Calculated properties

| crystal | symmetry | case | method | remark | result |
|---|---|---|---|---|---|
| hexagonal trisodium phosphide(0001) surface | P6_3/mmc | Na-terminated, with NaP beneath | r²SCAN | - | directionally averaged tensile surface stress 0.7 N/m |
| TiTe3 (titanium tritelluride) | Cmcm | - | r2SCAN+rVV10 | - | exfoliation energy per unit area 23.2 meV Å⁻²; exfoliation energy 64 meV per atom; interlayer binding energy for an energetically more favourable stacking 25.1 meV Å⁻²; Fermi-level DOS of the isolated layer 0.37 per eV per atom; work function W of the 2D sheet 4.90 eV |
| HfO2 | Pca21 | F on O's site next to Mg on Hf's site | r²SCAN | - | minimum energy found with respect to the nearest pair for charge -1 and defect–defect distance 4.8 Å 0.55 eV; minimum energy found with respect to the nearest pair for charge -1 and defect–defect distance 4.94 Å 0.54 eV |
| Ba2SeS | R-3m | potassium atom occupying a barium lattice site | r2SCAN+rVV10 with HSE06 band edges | further charges may be stable | unpaired electron count at charge 0 1; unpaired electron count at charge -1 0.00 |